DFT results

When elpasolite Cs2NaMoCl6 is calculated with r2SCAN+U+rVV10 shifted to the HSE06 gap, the refractive index in the long-wavelength limit is 1.80, the high-frequency dielectric constant ε_∞ is 3.23, the 589 nm refractive index is 1.83, the Abbe number is 31, the direct absorption onset at α = 1 μm⁻¹ is 4.54 eV and the calculated blueshift of the absorption onset from the bandgap is 0.94 eV. When CaPb4Te5 (space group I4/mmm) is calculated with r2SCAN shifted to the HSE06 gap with spin–orbit coupling, the refractive index in the long-wavelength limit is 4.97, the high-frequency dielectric constant ε_∞ is 24.7, the 589 nm refractive index is 4.61, the Δn(λ → ∞) is 0.624, the birefringence at a wavelength of 589 nm is 0.543 and the direct absorption onset at α = 1 μm⁻¹ is 0.50 eV. When Li3BaFeN3 (space group R-3) is calculated with r2SCAN shifted to the HSE06 gap, the refractive index in the long-wavelength limit is 2.42, the high-frequency dielectric constant ε_∞ is 5.83, the 589 nm refractive index is 2.64, the Δn(λ → ∞) is 0.338, the birefringence at a wavelength of 589 nm is 0.411 and the direct absorption onset at α = 1 μm⁻¹ is 2.48 eV. When Tl2PrPmS4 (space group P2/m) is calculated with r2SCAN+rVV10 shifted to the HSE06 gap, the refractive index in the long-wavelength limit is 2.58, the high-frequency dielectric constant ε_∞ is 6.65, the 589 nm refractive index is 2.77, the Δn(λ → ∞) is 0.027, the birefringence at a wavelength of 589 nm is 0.036 and the direct absorption onset at α = 1 μm⁻¹ is 2.98 eV.